First-principles data

compound  space group  system  theory  remark  result
L10 AuCu  P4/mmm  Cu-site W, 1 of 16 replaced  LDA  -  density of states within about 0.4 eV of the Fermi energy 0.366 states/eV per atom
PtNi₂Al₃  P4/mmm  Al-site Pb (14-fold site), 1 of 12 replaced  OFR2  -  density of states within about 0.4 eV of the Fermi energy 0.400 states/eV per atom
Pt₂Si (diplatinum silicide)  P31m  Pt-site Ru (11-fold site), 1 of 18 replaced  HSE06  -  density of states within about 0.4 eV of the Fermi energy 0.195 states/eV per atom
Zr₄Ir₃Co  Pm  -  GGA-PBEsol  -  density of states within about 0.4 eV of the Fermi energy 0.669 states/eV per atom
TaSn₂S₄Se₂  C2/m  -  OFR2  -  density of states within about 0.4 eV of the Fermi energy 0.264 states/eV per atom
SrCa₂Ga₂  P4/mbm  -  HSE06  doubtful  density of states within about 0.4 eV of the Fermi energy 0.525 states/eV per atom
LaZrGe  P4/nmm  neutral Zr self-interstitial, 24-atom simulation cell  r²SCAN  -  density of states within about 0.4 eV of the Fermi energy 0.903 states/eV per atom
CoPd3Zn4  P4/mmm  -  GGA-PBEsol  -  density of states within about 0.4 eV of the Fermi energy 0.445 states/eV per atom
Ta₃TiV₂C₆  P3m1  -  MS0  -  density of states within about 0.4 eV of the Fermi energy 0.388 states/eV per atom
BaPt₄In  F4̄3m  neutral In on the Ba site, 24-atom simulation cell  HSE06  -  density of states within about 0.4 eV of the Fermi energy 0.315 states/eV per atom
Ir₂Ni  Pnma  neutral Ni vacancy, 24-atom simulation cell  r2SCAN+SOC  -  density of states within about 0.4 eV of the Fermi energy 1.249 states/eV per atom
NbW₃S₂Se₆  Imm2  neutral Se on the W site (next to 4 S and 2 Se), 24-atom simulation cell  rVV10  -  density of states within about 0.4 eV of the Fermi energy 0.269 states/eV per atom
MnRu₄Ir  Pm  -  TASK  -  density of states within about 0.4 eV of the Fermi energy 0.889 states/eV per atom; spin polarization P close to the Fermi level 11.20 %; largest local spin magnetic moment μ_spin 3.588 μB
AgSbS3  C2/m  -  HSE06  -  density of states within about 0.4 eV of the Fermi energy 0.338 states/eV per atom
HfTa3C2  C2/m  -  GGA-PBEsol  -  density of states within about 0.4 eV of the Fermi energy 0.513 states/eV per atom
D022 NbPd3  I4/mmm  Si substituting for Pd (site 1 of 2), 6.67% Si  GGA-PBEsol  -  density of states within about 0.4 eV of the Fermi energy 0.554 states/eV per atom